Calculated properties

tetragonal WSi2 in I4/mmm, [100] axis strained by -2.25%, remaining dimensions unchanged by DFT-PBEsol → density of states within about 0.2 eV of the Fermi level 0.099 states/eV per atom
hexagonal P2 Sb1 Ti2 in P63/mmc by rev-vdW-DF2 → density 4.734 g/cm³, mean distance to the nearest neighbour 2.496 Å, lattice constant a 3.468 Å, lattice constant c 18.82 Å, mean distance from the Ti site to its 3 nearest neighbours 2.395 Å
orthorhombic Cs3 Fe2 O4 in Cmcm by PBE+U → lattice constant a 6.611 Å, lattice constant b 10.62 Å, lattice constant c 11.48 Å
tetragonal Se1 Te1 Zn2 in P-4m2, uniaxial strain ε = -1% along [110] by HSE06@PBE → calculated band gap 1.67 eV; vs observed: unstrained ZnSe0.5Te0.5 (alloy, F-43m): band gap = 2.3 eV
trigonal Co1 Cu2 Pd3 Sn6 in P-3m1, uniaxial strain ε = -3% along [0001] by DFT-PBEsol (remark: doubtful: the average over energy may be far from the value at the Fermi level itself, and can even change the other way) → density of states within about 0.4 eV of the Fermi level 0.496 states/eV per atom
wurtzite AlSb, biaxially strained by +0.5% in the (11-20) plane by DFT-PBEsol → energy relative to the unstrained cell 0.462 meV/atom, mean in-plane stress, positive in tension 0.538 GPa
rhombohedral K1 S3 Ta1 in R3m, pressurized to 2 GPa by MS2 → volume 22.6 Å³/atom
trigonal Hf1 S4 Sn1 in P3m1, under +2.25% shear between [1-100] and [11-20] by DFT (LDA) (remark: doubtful) → mean electron mass 0.48 m_e
tetragonal O2 Zr1 in P42/nmc by PBE0 → calculated band gap 6.49 eV; vs observed: band gap = 5.8 eV (tetragonal)
As1 In1, (001) in-plane biaxial strain of -3%, no out-of-plane cell relaxation by hybrid DFT (HSE06) (remark: doubtful: it includes the strain energy of another functional's geometry) → energy relative to the unstrained cell 28.10 meV/atom
rhombohedral Al2 Ga1 In1 S6 in R3, biaxially strained by +3.6% in the (11-20) plane by revPBE → mean electron mass 0.15 m_e
orthorhombic B1 N1 in Fmm2, uniaxial strain ε = +1% along [010] by HSE06@PBE → calculated band gap 4.67 eV; vs observed: unstrained B1 N1 (phase not stated): band gap = 5.9 eV (298 K)